According to the study of adsorption in the RPA (on RPBE's orbitals and r2SCAN's structures), a (10-10)-oriented wurtzite InN surface in P6_3mc, No. 186 (sites: 1) has an adsorption energy of H2O in the RPA of -0.81 eV. At the the study of adsorption in the RPA (on RPBE's orbitals and r2SCAN's structures) level, a (001)-oriented monoclinic Zn2P2O7 surface in C2/c, No. 15 (sites: 1) shows an adsorption energy of H2O in the RPA of -0.80 eV.